C12O12Ru4S4 (I-43m), at 1.5 GPa / HSE06 / electron band mass 2.53 m_0
ZrNi₇ (P6̄m2, No. 187) / r2SCAN / average volume per atom 11.7 A^3/atom